Simulation summary

Task: estimate the DFT-r2SCAN result for monoclinic Mg2As2O7 in C2.
Answer: shear modulus μ 54 GPa and Young's modulus E 141 GPa

Task: estimate the r²SCAN+rVV10 result for perovskite CrInO3.
Answer: shear modulus μ 100 GPa and Young's modulus E 261 GPa

Q: What does r²SCAN+U give for cubic FeNaRb2F6 in Fm-3m?
A: The shear modulus μ is 28 GPa and the Young's modulus E is 71 GPa.

Q: What does r²SCAN+rVV10 give for orthorhombic ZnMg2Se2S in Cmc21?
A: The shear modulus μ is 21 GPa and the Young's modulus E is 56 GPa.